Task: estimate the PBE+D2 result for an ultrathin sheet of CdI2-type TiTe2 (4-layer slab).
Answer: density of states within about 0.2 eV of the Fermi level 0.479 states/eV per atom

Task: estimate the DFT-r2SCAN result for the FeB-type MnB(001) surface (space group Pnma) (8.2 Å thick layer).
Answer: density of states within about 0.2 eV of the Fermi level 0.473 states/eV per atom, spin polarisation near the Fermi level -18.42 % and largest spin moment on one atom 3.291 μB